PBEsol predicts that TaFeGe(10-10) surface (No. 189) (t_film = 21.4 Å) has a surface energy of 2.81 J/m².
MACE-MPA-0 (machine-learned potential) predicts that the (010) surface of Mg8Au3Sn2 (Cmmm) (13.7 Å film) has a surface energy of 0.61 J/m².
PBEsol predicts that BaIr(11-20) surface (No. 194) (t_film = 10.5 Å) (remark: doubtful) has a surface energy of 0.78 J/m².
HSE12s gives MnGa12(001) surface (No. 204) (t_film = 11.2 Å) (remark: doubtful: it includes the strain energy of another functional's geometry) a surface energy of 0.44 J/m².
HSE06 predicts that SrNiCu2Ga4(10-10) surface (No. 166) (t_film = 3.6 Å) (remark: doubtful: it includes the strain energy of another functional's geometry) has a surface energy of 1.08 J/m².
N12-SX predicts that hexagonal Be3N2(10-10) surface (t_film = 7.4 Å) (remark: doubtful: it includes the strain energy of another functional's geometry) has a surface energy of 1.84 J/m².
PBEsol predicts that Ga2AlPAs2(010) surface (No. 44) (t_film = 7.9 Å) has a surface energy of 0.78 J/m².
PET-OMAD-S (machine-learned potential) predicts that MoIr5(010) surface (No. 12) (t_film = 7.7 Å) has a surface energy of 3.19 J/m².
SOGGA predicts that the (100) surface of NbRu3 (I4/mmm) (7.7 Å film) (remark: doubtful: it includes the strain energy of another functional's geometry) has a surface energy of 3.21 J/m².
HISS+SOC gives InSbSnS(11-20) surface (No. 160) (t_film = 9.5 Å) (remark: doubtful: it includes the strain energy of another functional's geometry) a surface energy of 0.23 J/m².
MACE-MPA-0 (machine-learned potential) gives Mg3Hf2TiN6(100) surface (No. 12) (t_film = 13.2 Å) a surface energy of 1.17 J/m².
MEAM (force field) predicts that FeCo3Ni3(11-20) surface (No. 160) (t_film = 6.1 Å) has a surface energy of 2.08 J/m².
PBEsol predicts that Au2Al(010) surface (No. 36) (t_film = 13.3 Å) has a surface energy of 1.31 J/m².
HISS gives the (010) surface of Ag2Al (Cm) (4.4 Å film) (remark: doubtful: it includes the strain energy of another functional's geometry) a surface energy of 1.11 J/m².
EAM (force field) gives Co2Ni3Cu(0001) surface (No. 164) (t_film = 12.1 Å) a surface energy of 1.69 J/m².
PBEsol gives SrMg4Ga2(100) surface (No. 65) (t_film = 4.5 Å) a surface energy of 0.85 J/m².
LDA predicts that MoCo5(10-10) surface (No. 189) (t_film = 3.8 Å) (remark: doubtful: it includes the strain energy of another functional's geometry) has a surface energy of 3.79 J/m².
WC gives BeZnS2(010) surface (No. 31) (t_film = 7.2 Å) (remark: doubtful: it includes the strain energy of another functional's geometry) a surface energy of 0.58 J/m².
r2SCAN+SOC predicts that the (001) surface of LaZn2In (Pmma) (23.0 Å film) has a surface energy of 0.62 J/m².
r2SCAN+SOC gives KCuTe(11-20) surface (No. 187) (t_film = 6.6 Å) (remark: doubtful: it includes the strain energy of another functional's geometry) a surface energy of 0.36 J/m².
MACE-MPA-0 (machine-learned potential) predicts that Hf4AlC2Se(11-20) surface (No. 187) (t_film = 6.6 Å) has a surface energy of 1.83 J/m².
r2SCAN+SOC predicts that the (100) surface of Ru3Ga2Al (Cmmm) (4.2 Å film) (remark: doubtful: it includes the strain energy of another functional's geometry) has a surface energy of 2.19 J/m².
PET-OMat-S (machine-learned potential) predicts that SnPtS2Te2(010) surface (No. 44) (t_film = 7.8 Å) has a surface energy of 0.25 J/m².
HSE06 predicts that Pb2CdSnSe4(11-20) surface (No. 160) (t_film = 10.5 Å) has a surface energy of 0.27 J/m².
SCAN+rVV10 predicts that the (10-10) surface of Zr3C2N (P-3m1) (11.4 Å film) (remark: doubtful: it includes the strain energy of another functional's geometry) has a surface energy of 4.02 J/m².
r²SCAN gives AgSn(110) surface (No. 87) (t_film = 15.0 Å) a surface energy of 0.44 J/m².
r²SCAN gives HfSn2GeO8(001) surface (No. 71) (t_film = 10.0 Å) a surface energy of 1.33 J/m².
HSE06 gives ScHfRhZn(110) surface (No. 99) (t_film = 9.1 Å) (remark: doubtful: it includes the strain energy of another functional's geometry) a surface energy of 1.53 J/m².
r²SCAN predicts that PtCoGe(11-20) surface (No. 156) (t_film = 6.1 Å) has a surface energy of 1.35 J/m².
HSE06 predicts that V3Cr2(001) surface (No. 139) (t_film = 21.8 Å) (remark: doubtful: it includes the strain energy of another functional's geometry) has a surface energy of 2.58 J/m².
PBEsol gives Sc2HfIr3(110) surface (No. 123) (t_film = 8.8 Å) a surface energy of 2.03 J/m².
MACE-MPA-0 (machine-learned potential) gives ScTi3In3(0001) surface (No. 176) (t_film = 11.7 Å) a surface energy of 1.04 J/m².